First-principles data

We ran r2SCAN on C2GaMo2Ti (space group P6_3/mmc, No. 194) and found that its interband part of Im ε(ω) at a photon energy of 3 eV is 17 and its interband part of Im ε(ω) at a photon energy of 5 eV is 13. When Ga4Ni3 (space group Ia-3d, No. 230) is calculated with r2SCAN, the interband part of Im ε(ω) at a photon energy of 0.5 eV is 89, the interband part of Im ε(ω) at a photon energy of 0.75 eV is 52, the interband part of Im ε(ω) at a photon energy of 1 eV is 29, the interband part of Im ε(ω) at a photon energy of 1.25 eV is 22, the interband part of Im ε(ω) at a photon energy of 1.5 eV is 22 and the interband part of Im ε(ω) at a photon energy of 2 eV is 12. We ran r2SCAN on CuIr3Sb4Sr2 (space group P-4m2, No. 115) and found that its interband part of Im ε(ω) at a photon energy of 3 eV is 6.8 and its interband part of Im ε(ω) at a photon energy of 5 eV is 8.3. We ran r2SCAN on AlAuNi (space group I4mm, No. 107) and found that its interband part of Im ε(ω) at a photon energy of 3 eV is 11 and its interband part of Im ε(ω) at a photon energy of 5 eV is 6.5. When Bi2Ge2Y5 (space group Cmce, No. 64) is calculated with r2SCAN+rVV10, the interband part of Im ε(ω) at a photon energy of 0.5 eV is 27, the interband part of Im ε(ω) at a photon energy of 0.75 eV is 18, the interband part of Im ε(ω) at a photon energy of 1 eV is 19, the interband part of Im ε(ω) at a photon energy of 1.25 eV is 14, the interband part of Im ε(ω) at a photon energy of 1.5 eV is 15 and the interband part of Im ε(ω) at a photon energy of 2 eV is 15. When Al7Ga6Y4 (space group Im-3m, No. 229) is calculated with r2SCAN, the interband part of Im ε(ω) at a photon energy of 3 eV is 14 and the interband part of Im ε(ω) at a photon energy of 5 eV is 6.8. We ran r2SCAN+rVV10 on Y3SbSe2 (space group P-3m1) and found that its interband part of Im ε(ω) at a photon energy of 0.5 eV is 52, its interband part of Im ε(ω) at a photon energy of 0.75 eV is 15, its interband part of Im ε(ω) at a photon energy of 1 eV is 6.5, its interband part of Im ε(ω) at a photon energy of 1.25 eV is 4.3, its interband part of Im ε(ω) at a photon energy of 1.5 eV is 3.6 and its interband part of Im ε(ω) at a photon energy of 2 eV is 4.9. When Ca4MgN8Nb3 (space group R-3m, No. 166) is calculated with r2SCAN, the interband part of Im ε(ω) at a photon energy of 3 eV is 8.9 and the interband part of Im ε(ω) at a photon energy of 5 eV is 4.2. We ran r2SCAN on ScTaGe (space group P4/nmm) and found that its interband part of Im ε(ω) at a photon energy of 0.5 eV is 30, its interband part of Im ε(ω) at a photon energy of 0.75 eV is 23, its interband part of Im ε(ω) at a photon energy of 1 eV is 19, its interband part of Im ε(ω) at a photon energy of 1.25 eV is 19, its interband part of Im ε(ω) at a photon energy of 1.5 eV is 21 and its interband part of Im ε(ω) at a photon energy of 2 eV is 21. We ran r2SCAN on CuSi3Sr2 (space group Fmmm, No. 69) and found that its interband part of Im ε(ω) at a photon energy of 3 eV is 13 and its interband part of Im ε(ω) at a photon energy of 5 eV is 7.5. When ScCuBeP2 (space group P3m1) is calculated with r2SCAN, the interband part of Im ε(ω) at a photon energy of 0.5 eV is 0.92, the interband part of Im ε(ω) at a photon energy of 0.75 eV is 3.1, the interband part of Im ε(ω) at a photon energy of 1 eV is 6.1, the interband part of Im ε(ω) at a photon energy of 1.25 eV is 13, the interband part of Im ε(ω) at a photon energy of 1.5 eV is 18 and the interband part of Im ε(ω) at a photon energy of 2 eV is 17. We ran r2SCAN on Mg3Pt2 (space group C2/m, No. 12) and found that its interband part of Im ε(ω) at a photon energy of 3 eV is 7.5 and its interband part of Im ε(ω) at a photon energy of 5 eV is 4.7. When PbYbZn (space group P6_3mc, No. 186) is calculated with r2SCAN, the interband part of Im ε(ω) at a photon energy of 0.5 eV is 31, the interband part of Im ε(ω) at a photon energy of 0.75 eV is 31, the interband part of Im ε(ω) at a photon energy of 1 eV is 21, the interband part of Im ε(ω) at a photon energy of 1.25 eV is 23, the interband part of Im ε(ω) at a photon energy of 1.5 eV is 20 and the interband part of Im ε(ω) at a photon energy of 2 eV is 27. When Pd3SiY4 (space group Pmm2, No. 25) is calculated with r2SCAN, the interband part of Im ε(ω) at a photon energy of 3 eV is 9.5 and the interband part of Im ε(ω) at a photon energy of 5 eV is 6.6. When IrMgRhSi (space group F-43m, No. 216) is calculated with r2SCAN, the interband part of Im ε(ω) at a photon energy of 0.5 eV is 21, the interband part of Im ε(ω) at a photon energy of 0.75 eV is 28, the interband part of Im ε(ω) at a photon energy of 1 eV is 28, the interband part of Im ε(ω) at a photon energy of 1.25 eV is 24, the interband part of Im ε(ω) at a photon energy of 1.5 eV is 20 and the interband part of Im ε(ω) at a photon energy of 2 eV is 15. When Ga3Ge2La3Ni (space group P-62m, No. 189) is calculated with r2SCAN, the interband part of Im ε(ω) at a photon energy of 0.5 eV is 25, the interband part of Im ε(ω) at a photon energy of 0.75 eV is 23, the interband part of Im ε(ω) at a photon energy of 1 eV is 26, the interband part of Im ε(ω) at a photon energy of 1.25 eV is 23, the interband part of Im ε(ω) at a photon energy of 1.5 eV is 30 and the interband part of Im ε(ω) at a photon energy of 2 eV is 29.